Computed values

GaIn₂Fe₁₃ (No. 38) | BEEF-vdW | net magnetic moment: 2.0 μB/atom